PBEsol run on WSi2 [I4/mmm], randomly placed Si atoms on W sites, 12.2 per 100 lattice sites, or 37% of the W sites (remark: the lattice partly rebuilt itself on relaxing) finished: shortest W–W distance = 3.06 Å, closest W···Si contact = 2.48 Å, shortest Si–Si distance = 2.31 Å